First-principles data

Pd4Y3LaO10 (Pm, No. 6), -1.2% biaxial strain in the (001) plane | DFT (r2SCAN) | cell length a 6.398 Å | lattice parameter b 5.445 Å | c-axis length 6.578 Å | D_calc 7.184 g/cm^3 | average nearest-neighbor distance ⟨dNN⟩ 2.088 Å | shortest Pd–X distance (X in the first shell) 2.005 Å
K2AgNbO4 (I-4) | MACE-MPA-0 (machine-learned potential) | lowest zone-centre optic mode frequency (negative when imaginary) 66.00 cm-1
Cd4SbAsBr2 (I-4, No. 82) | v2-sregTM | effective mass of electrons 0.10 mₑ
AlCu4Sc (F-43m, No. 216) | DFT (PBEsol) | mean atomic volume 13.5 Å3/atom